crystal  space group  method  result
ScWMo2  Imm2  r²SCAN  ε2^inter(3 eV) 20; ε2^inter(5 eV) 14
Cs3RhBr6  C2/m  r2SCAN+rVV10  ΔEf -1.43 eV per atom
SrAgAlF6  P-31c  r²SCAN  basal-plane hole effective mass 43 m_0
Cs8P2S  Immm  r2SCAN+rVV10 shifted to the HSE06 gap  long-wavelength limit of the optical refractive index n∞ 2.45; ε_inf 6.01; real refractive index (589 nm) 3.01; zero-frequency electronic birefringence Δn(0) 0.115; optical anisotropy Δn (589 nm) 1.261; absorption threshold for vertical transitions at α = 1 μm⁻¹ 1.63 eV
LaY5Au6  Cmmm  r²SCAN  Au 5d PDOS per atom integrated over occupied states 9.6; centre of gravity of the occupied Au 5d states with respect to the Fermi energy -5.01 eV
ordered Sn0.5Ge0.5Se  Pmn2_1  r2SCAN+rVV10  elastic constant C11 82.2 GPa; elastic constant C12 12.2 GPa; elastic constant C13 31.9 GPa; elastic constant C22 50.8 GPa; elastic constant C23 15.0 GPa; elastic constant C33 35.9 GPa
Pd6Au2In  C2/m  r²SCAN  mean imaginary dielectric constant ε₂ due to interband transitions at wavelengths of 800 to 2500 nm 48
Sr3Au6Sn2Si  P-3m1  r²SCAN  reflectance dip wavelength 550 nm; dip reflectance 46 %
CsAlThTe4  P21/m  r2SCAN+rVV10  ΔEf -1.17 eV per atom
K2Cd2O3  P2_1/c  r2SCAN shifted to the HSE06 gap  long-wavelength limit of the optical refractive index n∞ 1.95; ε_inf 3.80; real refractive index (589 nm) 2.23; zero-frequency electronic birefringence Δn(0) 0.053; optical anisotropy Δn (589 nm) 0.114; absorption threshold for vertical transitions at α = 1 μm⁻¹ 1.97 eV
Mn2Fe3Sb(PO4)6  R3  r2SCAN+U  n-type DOS effective mass 20 m_0; effective density of states for electrons at T = 300 K 2.2e+21 cm⁻³; spacing of the two lowest conduction bands in the spin channel of the CBM 0.00 eV; energy offset to the CBM of the other spin channel 0.10 eV; hole eff. mass 4.6 m_0; DOS effective mass m*_DOS (holes) 5.4 m_0
Tl3PbZn2F9  P-3m1  r²SCAN  electron effective mass 0.97 m_0
Ba2MnTiS6  R-3m  r²SCAN  largest on-site spin moment (sphere-integrated) 3.14 μ_B
NaTa2Te4  C2/m  r2SCAN+rVV10  plasma frequency 1.93 eV; Fermi velocity vF (rms) 3.22 ×10⁵ m/s; electrical resistivity times electron MFP 44.5 ×10⁻¹⁶ Ω m²; plasma frequency along the direction where it is lowest 1.48 eV; ωp,max 2.57 eV; resistivity × MFP along the best axis 28.4 ×10⁻¹⁶ Ω m²
NaTl2YCl6  R-3  r2SCAN+rVV10  in-plane electron effective mass m*ab 1.1 m_0; me*[001] 0.47 m_0
NaLaBe2H8  P-3  r²SCAN  Na-site Vzz -1.24 ×10²¹ V/m²; sodium electric field gradient (EFG) asymmetry parameter 0.00; modulus of the sodium nuclear quadrupole coupling e²Qq/h 3.11 MHz; highest pure quadrupole resonance frequency of sodium 1.56 MHz; La-site Vzz -8.82 ×10²¹ V/m²; lanthanum electric field gradient (EFG) asymmetry parameter 0.00